r2SCAN predicts that ScTiB4 (P6/mmm) has a G-modulus of 240 GPa and a Young's modulus of elasticity of 530 GPa.

r2SCAN+rVV10 gives Ag2In2TeS3 (C2, no. 5) a G-modulus of 13 GPa and a Young's modulus of elasticity of 37 GPa.